Relaxed structures from a DFT study of interstitial Cu at the Cd core of the Frank partial of interstitial type in CdTe (F-43m)

They can include metastable forms and reference structures, such as a clean host or a free molecule. Learned potentials proposed many of the starting structures, and made any amorphous part.

The host after the guest has left (312 Cd and 312 Te atoms), relaxed in r2SCAN:
624
Lattice="24.1519 -24.6526 0.0031 23.9229 24.6526 -0.1369 0 0 18.5481" pbc="T T T"
Cd 33.522 0.39 -0.051
Cd 41.721 2.277 -0.077
Te 33.595 3.328 -0.063
Cd 28.056 4.227 -0.061
Cd 35.877 5.169 -0.094
Te 28.08 7.083 -0.08
Cd 22.606 8.013 -0.061
Te 22.685 10.866 -0.077
Te 30.784 10.958 -0.113
Cd 25.384 11.787 -0.094
Cd 17.418 12.206 -0.06
Te 25.422 14.631 -0.109
Te 17.382 15.04 -0.087
Cd 28.089 15.614 -0.118
Cd 20.136 15.712 -0.1
Te 28.079 18.455 -0.13
Cd 27.929 -18.439 -0.022
Te 27.935 -15.621 -0.017
Cd 30.624 -14.769 -0.011
Cd 22.645 -14.661 -0.02
Te 14.689 -12.511 0.015
Te 30.637 -11.952 -0.014
Te 22.644 -11.828 -0.014
Cd 33.405 -11.354 -0.012
Cd 17.253 -11.254 -0.003
Cd 25.311 -10.853 -0.019
Te 9.517 -9.509 0.007
Te 33.362 -8.501 -0.013
Te 17.362 -8.406 0.003
Cd 12.053 -8.168 0.034
Te 25.344 -8.012 -0.019
Cd 36.138 -7.965 -0.008
Cd 19.936 -7.163 -0.012
Cd 28.047 -7.115 -0.02
Cd 6.767 -5.114 0.024
Te 36.078 -5.082 0.021
Te 19.964 -4.3 -0.009
Te 28.105 -4.263 -0.018
Cd 30.847 -3.447 -0.013
Cd 22.638 -3.305 -0.016
Te 6.714 -2.293 0.008
Cd 4.052 -1.401 -0.008
Te 30.841 -0.556 0.005
Te 22.619 -0.447 -0.021
Cd 17.056 0.315 -0.016
Cd 25.339 0.462 -0.014
Te 17.027 3.332 0.033
Te 25.326 3.314 -0.04
Cd 19.755 4.261 -0.021
Te 19.877 7.146 -0.046
Te 11.866 8.556 0.036
Cd 14.705 8.779 -0.015
Te 14.642 11.65 -0.033
Te 12.224 -5.338 0.063
Cd 11.833 5.797 0.305
Cd 37.829 2.021 0.862
Te 8.077 1.549 2.016
Te 43.117 -2.345 2.144
Cd 40.498 -1.395 2.127
Cd 13.668 -1.031 2.107
Cd 39.925 5.771 2.142
Te 40.231 -5.79 2.219
Cd 42.989 -5.155 2.195
Te 16.006 -4.678 2.249
Cd 8.057 -1.25 2.239
Te 40.299 1.392 2.172
Cd 5.372 2.385 2.185
Cd 45.556 2.408 2.158
Te 12.874 4.109 2.244
Cd 32.157 4.28 2.238
Te 37.387 4.455 2.182
Te 32.119 7.178 2.221
Cd 26.694 8.009 2.235
Cd 34.561 8.707 2.202
Te 26.743 10.861 2.225
Te 34.689 11.548 2.209
Cd 21.384 11.864 2.245
Cd 29.417 11.872 2.204
Te 21.414 14.703 2.223
Te 29.464 14.73 2.199
Cd 24.109 15.596 2.212
Cd 32.052 15.941 2.19
Cd 16.091 16.042 2.242
Te 24.107 18.43 2.19
Cd 26.764 19.402 2.19
Cd 24.129 23.216 2.167
Te 24.246 -23.265 2.285
Te 21.397 -19.436 2.302
Cd 24.023 -18.418 2.3
Te 16.008 -16.068 2.31
Te 31.933 -15.758 2.294
Te 23.978 -15.593 2.302
Cd 18.608 -14.91 2.306
Cd 26.634 -14.627 2.296
Te 34.696 -12.358 2.328
Te 18.658 -12.074 2.311
Cd 13.298 -11.753 2.341
Te 26.652 -11.796 2.301
Cd 21.267 -10.931 2.302
Cd 29.352 -10.916 2.3
Te 37.435 -9.053 2.302
Te 21.314 -8.081 2.302
Te 29.393 -8.078 2.298
Cd 15.944 -7.538 2.29
Cd 32.145 -7.326 2.297
Cd 23.982 -7.083 2.3
Te 8.226 -5.876 2.315
Te 32.203 -4.45 2.299
Te 24.031 -4.231 2.295
Cd 34.987 -3.728 2.331
Cd 18.56 -3.395 2.31
Cd 26.736 -3.316 2.301
Te 2.844 -2.414 2.327
Te 35.112 -0.762 2.255
Te 18.509 -0.506 2.308
Te 26.757 -0.462 2.3
Cd 29.48 0.442 2.329
Cd 21.211 0.478 2.294
Te 21.176 3.341 2.296
Te 29.456 3.301 2.269
Cd 23.918 4.229 2.281
Cd 15.661 4.597 2.276
Te 5.052 5.198 2.279
Cd 7.699 6.087 2.286
Te 23.98 7.081 2.258
Te 15.851 7.516 2.291
Cd 18.605 8.228 2.274
Te 18.649 11.089 2.259
Cd 13.35 12.735 2.29
Te 13.43 -8.911 2.372
Cd 10.798 -4.606 2.376
Cd 10.546 9.47 2.388
Te 10.873 -1.765 2.47
Te 39.022 -2.021 4.428
Cd 37.048 0.109 4.367
Te 44.277 1.398 4.441
Cd 38.915 -4.817 4.55
Cd 44.385 -1.411 4.477
Te 4.018 1.431 4.495
Cd 41.635 2.338 4.489
Cd 8.97 2.357 4.545
Te 41.373 5.117 4.475
Cd 11.789 5.465 4.454
Te 35.99 7.871 4.479
Cd 30.739 8.094 4.544
Cd 38.502 9.267 4.501
Te 30.774 10.97 4.533
Cd 25.391 11.789 4.547
Cd 33.299 12.33 4.531
Te 25.434 14.636 4.529
Cd 28.102 15.624 4.52
Cd 20.12 15.701 4.542
Te 20.126 18.522 4.515
Te 28.11 18.468 4.501
Cd 22.811 19.412 4.509
Te 22.858 22.242 4.484
Cd 25.525 -22.244 4.568
Te 25.302 -19.42 4.613
Cd 20.08 -18.514 4.623
Cd 27.939 -18.447 4.602
Te 20.014 -15.703 4.628
Te 27.932 -15.626 4.607
Cd 30.616 -14.768 4.593
Cd 22.644 -14.651 4.62
Te 14.704 -12.542 4.646
Te 30.637 -11.948 4.614
Te 22.641 -11.819 4.623
Cd 33.396 -11.311 4.638
Cd 17.254 -11.239 4.619
Cd 25.311 -10.848 4.618
Te 33.363 -8.468 4.619
Te 17.343 -8.388 4.606
Te 25.35 -8.007 4.618
Cd 36.142 -7.938 4.614
Cd 19.933 -7.179 4.62
Cd 28.053 -7.106 4.616
Cd 6.801 -5.091 4.614
Te 36.087 -5.057 4.633
Te 19.976 -4.315 4.608
Te 28.117 -4.254 4.615
Cd 14.689 -3.934 4.641
Cd 30.861 -3.433 4.615
Cd 22.647 -3.306 4.611
Te 6.832 -2.257 4.581
Cd 4.147 -1.39 4.621
Te 30.923 -0.543 4.615
Te 22.634 -0.449 4.603
Cd 17.105 0.414 4.632
Cd 33.652 0.384 4.625
Cd 25.356 0.459 4.617
Te 25.326 3.312 4.6
Te 33.559 3.318 4.571
Te 16.982 3.373 4.595
Cd 28.05 4.231 4.588
Cd 19.738 4.264 4.606
Cd 35.896 5.001 4.565
Te 8.98 5.162 4.609
Te 19.879 7.148 4.596
Te 28.059 7.085 4.564
Cd 22.611 8.012 4.581
Te 11.85 8.312 4.639
Cd 14.656 8.742 4.596
Te 22.691 10.867 4.563
Te 14.606 11.609 4.612
Cd 17.386 12.168 4.578
Te 17.371 15.004 4.562
Te 9.504 -9.482 4.664
Cd 12.031 -8.122 4.69
Te 14.587 -1.074 4.694
Te 12.137 -5.284 4.763
Te 11.714 1.761 4.95
Cd 11.553 -1.101 5.095
Cd 37.738 1.968 6.177
Cd 40.493 -1.366 6.736
Cd 42.991 -5.149 6.839
Te 43.109 -2.343 6.796
Te 7.682 1.389 6.813
Te 40.471 1.428 6.846
Cd 45.537 2.381 6.757
Cd 40 5.802 6.832
Cd 34.599 8.648 6.81
Te 34.704 11.5 6.827
Te 29.457 14.727 6.843
Cd 24.109 15.597 6.846
Cd 32.033 15.959 6.847
Te 24.117 18.433 6.825
Cd 26.777 19.409 6.816
Cd 24.137 23.239 6.792
Te 24.266 -23.241 6.894
Te 21.379 -19.457 6.943
Te 29.212 -19.404 6.931
Cd 24.003 -18.435 6.926
Te 31.917 -15.712 6.924
Te 23.971 -15.609 6.934
Cd 18.614 -14.876 6.944
Cd 26.631 -14.655 6.931
Te 34.699 -12.395 6.934
Te 18.651 -12.044 6.946
Te 26.633 -11.824 6.935
Cd 29.332 -10.96 6.935
Cd 21.268 -10.921 6.943
Te 37.421 -9.039 6.936
Te 21.312 -8.073 6.941
Te 29.351 -8.124 6.936
Cd 32.096 -7.387 6.942
Cd 23.983 -7.076 6.935
Te 40.237 -5.8 6.858
Te 16.091 -4.754 6.94
Te 32.112 -4.528 6.942
Te 24.027 -4.225 6.932
Cd 18.604 -3.382 6.925
Cd 26.737 -3.313 6.933
Te 2.856 -2.402 6.922
Te 18.549 -0.501 6.927
Te 26.774 -0.46 6.93
Cd 29.516 0.426 6.937
Cd 21.236 0.482 6.917
Cd 5.079 2.439 6.892
Te 21.169 3.345 6.924
Te 29.447 3.289 6.908
Cd 23.912 4.229 6.917
Cd 32.141 4.272 6.895
Te 37.4 4.627 6.923
Cd 7.72 6.149 6.917
Te 23.984 7.081 6.901
Te 32.125 7.168 6.861
Te 15.828 7.501 6.928
Cd 26.697 8.007 6.895
Cd 18.6 8.228 6.914
Cd 10.55 9.414 6.926
Te 26.741 10.858 6.869
Te 18.64 11.087 6.903
Cd 21.379 11.864 6.88
Cd 29.413 11.87 6.859
Cd 13.341 12.75 6.929
Te 21.412 14.705 6.863
Cd 16.08 16.034 6.88
Te 16.02 -16.039 6.966
Cd 13.303 -11.785 6.967
Te 13.443 -8.945 6.981
Cd 15.973 -7.608 6.954
Te 8.166 -5.861 6.967
Cd 34.9 -3.905 6.991
Cd 8.078 -1.426 6.965
Te 34.775 -0.981 7.002
Cd 15.919 4.549 6.986
Cd 10.694 -4.53 7.096
Te 12.989 4.722 7.109
Te 10.753 -1.758 7.611
Te 12.023 2.139 7.656
Cd 37.014 0.013 8.509
Te 14.54 -0.91 8.831
Cd 9.223 2.518 8.817
Te 38.988 -2.024 9.029
Cd 44.38 -1.415 9.128
Te 44.336 1.395 9.106
Te 28.078 18.455 9.146
Cd 22.822 19.422 9.142
Te 22.865 22.251 9.113
Cd 25.449 -22.232 9.249
Te 25.289 -19.409 9.248
Cd 38.89 -4.819 9.158
Cd 14.664 -3.758 9.167
Te 22.621 -0.449 9.243
Cd 25.344 0.458 9.238
Te 3.931 1.421 9.236
Cd 41.696 2.297 9.224
Te 25.326 3.311 9.234
Te 33.546 3.276 9.198
Cd 28.058 4.219 9.242
Cd 35.769 5.106 9.241
Te 41.38 5.09 9.174
Te 9.063 5.258 9.226
Te 19.878 7.145 9.23
Te 28.083 7.077 9.208
Te 35.957 7.941 9.169
Cd 22.607 8.011 9.217
Cd 30.778 8.076 9.215
Cd 38.505 9.272 9.164
Te 22.685 10.865 9.199
Te 30.784 10.955 9.173
Te 14.641 11.653 9.24
Cd 25.384 11.786 9.187
Cd 17.417 12.214 9.225
Cd 33.323 12.287 9.16
Te 25.422 14.63 9.167
Te 17.378 15.048 9.213
Cd 28.088 15.614 9.161
Cd 20.131 15.724 9.18
Te 20.131 18.544 9.163
Cd 20.071 -18.513 9.268
Cd 27.927 -18.44 9.25
Te 20.012 -15.704 9.26
Te 27.934 -15.622 9.255
Cd 30.624 -14.771 9.261
Cd 22.643 -14.661 9.254
Te 14.688 -12.531 9.298
Te 30.636 -11.954 9.256
Te 22.641 -11.828 9.256
Cd 33.405 -11.354 9.257
Cd 17.248 -11.262 9.278
Cd 25.309 -10.856 9.254
Te 9.518 -9.514 9.284
Te 33.36 -8.503 9.251
Te 17.36 -8.412 9.276
Cd 12.054 -8.173 9.305
Te 25.34 -8.015 9.254
Cd 36.133 -7.943 9.266
Cd 19.934 -7.166 9.26
Cd 28.042 -7.119 9.256
Te 12.225 -5.342 9.332
Cd 6.766 -5.113 9.299
Te 36.069 -5.068 9.32
Te 19.963 -4.303 9.261
Te 28.097 -4.269 9.254
Cd 30.835 -3.439 9.263
Cd 22.637 -3.307 9.251
Te 6.712 -2.292 9.284
Cd 4.051 -1.4 9.27
Te 30.846 -0.556 9.292
Cd 17.057 0.313 9.255
Te 17.027 3.331 9.307
Cd 19.756 4.26 9.254
Te 11.867 8.559 9.308
Cd 14.706 8.782 9.258
Cd 33.583 0.286 9.366
Cd 11.831 5.801 9.577
Cd 37.747 2.141 9.988
Te 8.078 1.549 11.29
Te 43.03 -2.313 11.427
Cd 40.403 -1.328 11.359
Cd 13.675 -1.04 11.378
Te 40.217 1.443 11.433
Cd 45.537 2.401 11.436
Cd 24.124 23.218 11.442
Te 40.198 -5.734 11.516
Cd 42.965 -5.126 11.472
Te 16.006 -4.679 11.521
Cd 8.062 -1.25 11.511
Cd 5.374 2.387 11.457
Te 12.872 4.119 11.521
Cd 32.194 4.261 11.529
Te 37.309 4.459 11.533
Cd 39.869 5.759 11.471
Te 23.981 7.077 11.534
Te 32.183 7.156 11.515
Cd 26.695 8.005 11.52
Cd 18.605 8.229 11.549
Te 26.745 10.857 11.502
Te 18.649 11.09 11.538
Te 34.71 11.517 11.484
Cd 21.384 11.867 11.519
Cd 29.42 11.87 11.493
Te 21.414 14.705 11.497
Te 29.466 14.729 11.475
Cd 24.109 15.598 11.487
Cd 32.053 15.943 11.466
Cd 16.077 16.092 11.528
Te 24.107 18.433 11.465
Cd 26.764 19.404 11.465
Te 24.234 -23.263 11.562
Te 21.399 -19.44 11.581
Cd 24.023 -18.42 11.574
Te 15.995 -16.07 11.623
Te 31.934 -15.755 11.567
Te 23.974 -15.596 11.575
Cd 18.586 -14.924 11.579
Cd 26.631 -14.634 11.569
Te 34.697 -12.353 11.6
Te 18.658 -12.083 11.584
Cd 13.293 -11.752 11.624
Te 26.646 -11.805 11.573
Cd 21.263 -10.937 11.574
Cd 29.347 -10.93 11.572
Te 37.431 -9.045 11.573
Te 13.431 -8.909 11.642
Te 21.306 -8.087 11.575
Te 29.382 -8.095 11.571
Cd 15.945 -7.539 11.563
Cd 32.137 -7.349 11.563
Cd 23.973 -7.091 11.571
Te 8.228 -5.875 11.587
Cd 10.801 -4.608 11.646
Te 32.176 -4.48 11.568
Te 24.014 -4.241 11.567
Cd 34.94 -3.68 11.619
Cd 18.56 -3.396 11.581
Cd 26.719 -3.33 11.567
Te 2.838 -2.411 11.603
Te 18.509 -0.508 11.579
Te 26.718 -0.476 11.567
Cd 29.435 0.423 11.587
Cd 21.213 0.475 11.56
Te 21.177 3.338 11.57
Te 29.47 3.285 11.555
Cd 23.92 4.223 11.557
Cd 15.661 4.598 11.55
Te 5.055 5.2 11.55
Cd 7.701 6.09 11.559
Te 15.851 7.518 11.565
Cd 34.695 8.658 11.615
Cd 13.351 12.743 11.562
Te 10.877 -1.767 11.74
Te 35.079 -0.768 11.654
Cd 10.547 9.476 11.659
Te 38.932 -1.904 13.725
Cd 44.361 -1.403 13.729
Te 44.254 1.405 13.727
Cd 41.609 2.351 13.684
Cd 11.787 5.479 13.728
Cd 25.529 -22.242 13.836
Cd 38.854 -4.734 13.829
Cd 33.407 0.253 13.762
Te 4.021 1.433 13.767
Cd 8.978 2.357 13.816
Te 33.498 3.115 13.846
Te 41.374 5.124 13.767
Te 28.074 7.08 13.838
Te 36.147 7.683 13.76
Cd 30.768 8.066 13.815
Cd 38.396 9.321 13.784
Te 22.692 10.865 13.835
Te 30.789 10.954 13.805
Cd 25.391 11.789 13.819
Cd 17.384 12.181 13.849
Cd 33.315 12.322 13.794
Te 25.437 14.636 13.8
Te 17.369 15.019 13.83
Cd 28.104 15.626 13.792
Cd 20.119 15.708 13.811
Te 20.121 18.53 13.777
Te 28.113 18.47 13.773
Cd 22.807 19.417 13.78
Te 22.836 22.248 13.752
Te 25.309 -19.418 13.885
Cd 20.078 -18.506 13.894
Cd 27.946 -18.446 13.876
Te 20.008 -15.699 13.902
Te 27.933 -15.626 13.882
Cd 30.617 -14.77 13.867
Cd 22.637 -14.659 13.893
Te 14.722 -12.506 13.924
Te 30.636 -11.951 13.888
Te 22.633 -11.828 13.897
Cd 33.396 -11.315 13.913
Cd 17.272 -11.227 13.895
Cd 25.301 -10.868 13.892
Te 9.508 -9.486 13.934
Te 33.36 -8.474 13.893
Te 17.346 -8.379 13.882
Te 25.326 -8.029 13.892
Cd 36.138 -7.937 13.886
Cd 19.934 -7.176 13.895
Cd 28.028 -7.15 13.89
Cd 6.805 -5.089 13.886
Te 36.053 -5.057 13.902
Te 19.971 -4.314 13.883
Te 28.058 -4.305 13.891
Cd 14.691 -3.938 13.914
Cd 30.801 -3.532 13.882
Cd 22.642 -3.309 13.886
Te 6.837 -2.256 13.853
Cd 4.152 -1.388 13.89
Te 30.743 -0.659 13.909
Te 22.621 -0.452 13.878
Cd 37.07 0.281 13.928
Cd 17.108 0.412 13.905
Cd 25.337 0.459 13.889
Cd 36.391 3.018 13.854
Te 25.33 3.31 13.876
Te 16.981 3.372 13.868
Cd 28.059 4.224 13.863
Cd 19.738 4.26 13.879
Te 8.981 5.163 13.883
Te 19.877 7.145 13.869
Cd 22.609 8.01 13.854
Te 11.851 8.323 13.914
Cd 14.658 8.747 13.869
Te 14.606 11.614 13.883
Cd 12.031 -8.12 13.96
Te 12.138 -5.282 14.035
Te 14.59 -1.077 13.966
Te 11.721 1.758 14.214
Cd 11.556 -1.102 14.366
Cd 34.707 8.627 15.93
Cd 40.489 -1.4 16.009
Cd 45.548 2.389 16.021
Te 37.294 4.742 16.034
Cd 24.142 23.24 16.048
Te 40.225 -5.766 16.103
Cd 42.993 -5.156 16.107
Te 43.109 -2.347 16.064
Te 7.686 1.39 16.082
Te 40.505 1.4 16.087
Cd 39.939 5.797 16.095
Te 32.185 7.154 16.114
Te 26.743 10.859 16.138
Te 34.714 11.494 16.09
Cd 21.38 11.862 16.149
Cd 29.418 11.869 16.116
Te 21.415 14.703 16.127
Te 29.459 14.727 16.114
Cd 24.112 15.597 16.115
Cd 32.036 15.96 16.113
Cd 16.078 16.06 16.14
Te 24.12 18.432 16.09
Cd 26.781 19.41 16.087
Te 24.273 -23.24 16.163
Te 21.391 -19.452 16.207
Te 29.215 -19.403 16.207
Cd 24.014 -18.432 16.198
Te 16.014 -16.036 16.217
Te 31.919 -15.711 16.2
Te 23.973 -15.607 16.208
Cd 18.599 -14.887 16.221
Cd 26.633 -14.655 16.207
Te 34.7 -12.391 16.212
Te 18.657 -12.05 16.222
Cd 13.291 -11.77 16.229
Te 26.634 -11.825 16.211
Cd 29.334 -10.963 16.211
Cd 21.269 -10.924 16.22
Te 37.425 -9.039 16.205
Te 21.308 -8.076 16.217
Te 29.354 -8.128 16.212
Cd 15.973 -7.604 16.229
Cd 32.103 -7.396 16.221
Cd 23.978 -7.081 16.212
Te 8.169 -5.86 16.24
Te 16.09 -4.749 16.217
Te 32.114 -4.536 16.217
Te 24.015 -4.231 16.211
Cd 18.604 -3.381 16.202
Cd 26.724 -3.322 16.214
Te 2.86 -2.401 16.188
Cd 8.081 -1.425 16.238
Te 34.825 -0.962 16.235
Te 18.547 -0.5 16.204
Te 26.732 -0.468 16.215
Cd 29.456 0.434 16.229
Cd 21.235 0.482 16.197
Cd 5.084 2.44 16.163
Te 21.169 3.345 16.198
Te 29.474 3.291 16.179
Cd 23.911 4.228 16.188
Cd 32.195 4.262 16.155
Cd 7.724 6.149 16.193
Te 23.983 7.08 16.171
Te 15.826 7.502 16.201
Cd 26.695 8.008 16.154
Cd 18.599 8.226 16.185
Cd 10.55 9.418 16.204
Te 18.642 11.085 16.168
Cd 13.345 12.749 16.203
Te 13.441 -8.93 16.257
Cd 34.895 -3.882 16.256
Cd 15.918 4.548 16.259
Cd 10.697 -4.528 16.371
Cd 37.787 2.008 16.4
Te 12.988 4.724 16.381
Te 10.757 -1.756 16.884
Te 12.025 2.14 16.92
Te 14.539 -0.907 18.109
Cd 36.901 -0.234 18.077
Cd 9.224 2.516 18.089
Te 39.047 -2.057 18.347
Cd 38.895 -4.863 18.44
Cd 14.663 -3.754 18.444
Cd 44.413 -1.415 18.378
Te 44.362 1.393 18.375
Te 41.391 5.067 18.398
Te 35.947 8.002 18.409
Cd 30.776 8.079 18.412
Cd 38.503 9.297 18.399
Cd 33.322 12.293 18.403
Te 20.141 18.532 18.422
Cd 22.83 19.415 18.409
Te 22.89 22.245 18.375
Cd 25.457 -22.232 18.518
Te 25.291 -19.409 18.523
Cd 20.077 -18.515 18.528
Te 20.014 -15.706 18.533
Te 3.937 1.419 18.507
Te 9.064 5.256 18.502
